Computed values

MACE-MPA-0 (machine-learned potential) gives Al3GaSb2Bi2 (Fmm2, no. 42) a cell volume per atom of 31.4 Å³/atom.
HSE06+D3(BJ) gives Zn3Sb6Se2S (Cm, no. 8) a CBM effective mass of 0.22 m₀.